Calculated properties

| compound | space group | functional | L* | a* value | b* value | chroma C* |
|---|---|---|---|---|---|---|
| Mo3V8 | C2/m, monoclinic | r2SCAN meta-GGA | 81 | -1 | 3 | 3 |
| CdPt6Zr | P4/mmm, tetragonal | r2SCAN meta-GGA | 83 | 0.00 | -4 | 4 |
| Rh2Lu2O7 pyrochlore | - | r2SCAN meta-GGA | 52 | 0.00 | -8 | 8 |
| Mo6W5V | Immm, orthorhombic | r2SCAN meta-GGA | 79 | 2 | 0.00 | 2 |